DFT results

Q: What does r²SCAN give for Zr5Si3 on InGaP2(110)?
A: The interfacial energy is -0.00588 J m-2.